formula; space group; system; theory; remark; result; experiment
Zr8C3N5; Cm; B substituting for C (site 2 of 3), 1 in 9; GGA-PBEsol; -; density of states within about 0.4 eV of the Fermi level 0.280 states/eV per atom; -
trigonal Mo4S2Se5Te; P3m1; -; PET-OMat-S+D3(BJ) (machine-learned potential); -; "elastic constant C44 17.46 GPa; Poisson's ratio (Hill average) 0.249"; -
monoclinic Mg2Ga3AlO8; Cm; -; GGA-PBE; -; energy of formation -2.33 eV per atom; -
orthorhombic Sn2S3Se; Imm2; (110) surface, thickness t = 5.2 Å; PW91; -; calculated smallest direct gap 1.285 eV; -
tetragonal Mg3Zn2O5; I4/mmm; (110) surface, thickness t = 4.2 Å; r²SCAN+D3(BJ)-ATM; -; calculated band gap 2.73 eV; -
monoclinic Cd3HgSe2S2; Pm; -; PW91; doubtful: the gap is so narrow that the bands may be inverted; hole mass (harmonic mean over directions) 0.120 m_e; -
hexagonal Laves phase CaMg2; -; neutral Ca monovacancy, 36-atom host supercell, Mg-rich regime; r²SCAN; doubtful; defect formation energy 1.38 eV; -
BaIn4; -; film, in (100) orientation,, ~7 Å thick; r²SCAN+rVV10; -; work function 3.94 eV; -
beta-H2NiO2; -; 2D sheet, 3 ML; LDA+U; -; largest spin moment on one atom 1.690 μB; -
orthorhombic LaAu; Cmcm; -; DFT-LDA; -; "density of states within about 0.2 eV of the Fermi level 0.730 states/eV per atom; mean Fermi velocity 4.392 10⁵ m/s"; -
orthorhombic WMo; Pmm2; -; r²SCAN+SOC; -; density of states within about 0.4 eV of the Fermi level 0.481 states/eV per atom; -
1T-HfS2; P-3m1; 2D sheet, 1 monolayer; PET-OMAD-S+D3(BJ) (machine-learned potential); -; energy of formation -1.57 eV per atom; -
orthorhombic Ti2SiGe; Pmn21; (100) surface, thickness t = 9.2 Å; DFT-LDA; -; density of states within about 0.2 eV of the Fermi level 0.631 states/eV per atom; -
AlBN2; Pmc21; (010) surface, 20.1 Å film; GGA-PBEsol; -; electron affinity 3.25 eV; -
SnGe2N4; P21/m; -; DFT-LDA; doubtful; hole mass (harmonic mean over directions) 1.929 m_e; -
trigonal IrPtAl3; P3m1; -; DFT-LDA; doubtful: it includes the strain energy of another functional's geometry; energy of formation -0.89 eV per atom; -
cubic Co; Fm-3m; (111) surface, thickness t = 22.0 Å; GGA-PBE; -; work function 5.09 eV; Co (fcc, Fm-3m): work function = 5 eV
CaSc2ZrO6; P21/c; (010) surface, 5.1 Å film; GGA-PBE; -; electron affinity 1.72 eV; -
tetragonal PbSn4Te5; I4/mmm; -; HSE; -; calculated band gap 0.41 eV; -
rhombohedral NaHF2; R-3m; Na-site Li, 1 of 8 replaced; GGA-PBEsol; -; substitution energy -0.15 eV; -
TaWMo; -; film, in (100) orientation,, about 8 Å thick, orientation given in the ordered crystal's axes, with rhenium in place of the outermost molybdenum; GGA-PBEsol; -; density of states within about 0.2 eV of the Fermi level 1.000 states/eV per atom; -
rhombohedral TiBiFeRuO6; R3; -; GGA-PBEsol; -; net moment 0.50 μB per atom; -
monoclinic Hg3BiSbS2Cl8; Cm; -; SCAN; -; hole mass (harmonic mean over directions) 2.903 m_e; -
rhombohedral MgCdSnGeO6; R3; -; r²SCAN; doubtful: it includes the strain energy of another functional's geometry; energy of formation -1.97 eV per atom; -
Na2AlGaF8; Amm2; -; LAK; doubtful: it includes the strain energy of another functional's geometry; energy of mixing from NaAlF4 and NaGaF4 in the Cmcm structure 5.828 meV/atom; -
TaV4Mo; F-43m; neutral B interstitial, 24-atom cell; r²SCAN; -; density of states within about 0.4 eV of the Fermi level 0.634 states/eV per atom; -
CoRhAl2; P4/mmm; (110) surface, 6.2 Å film; r²SCAN+rVV10; -; "density of states within about 0.2 eV of the Fermi level 0.355 states/eV per atom; spin polarisation near the Fermi level -16.07 %; largest spin moment on one atom 1.080 μB"; -
3R-WS2; R3m; sheet, 3 layers; MACE-MPA-0+D3(BJ) (machine-learned potential); -; cleavage energy 0.49 J/m²; -
rhombohedral MgZnSe2; R3m; (11-20) surface, thickness t = 8.2 Å; PBE0@PBE; -; ionization potential 7.04 eV; -
orthorhombic Ba2PbAs2; Cmc21; -; PBEsol+D3; doubtful: the gap is so narrow that the bands may be crossed or inverted; calculated band gap 0.10 eV; -
GaAlTe2; -; neutral Ga antisite on the Te site (next to 3 Ga) in a sheet, supercell of 36 atoms at an in-plane biaxial strain of -0.8%, chemical potentials of the pure elements; PET-OMat-S (machine-learned potential); -; defect formation energy 2.07 eV; -
trigonal In4As3Sb; P3m1; (11-20) surface, thickness t = 6.7 Å; GGA-PBE; -; "mean distance to the nearest neighbour 2.686 Å; distance between the film's outermost nuclei 5.265 Å; shortest distance between two atoms 2.636 Å"; -